W2Ti2S3Te5 [P3m1] by r2SCAN+rVV10 → volume 23.3 Å3/atom
Co3CuNi4 [#10] by GGA-PBEsol → unit-cell edge length a 4.913 Å, b 3.483 Å, lattice parameter c 5.457 Å, volumetric mass density 9.387 g/cc, mean nearest-neighbour distance 2.424 Å, interaxial angle β in the conventional cell 115.8 °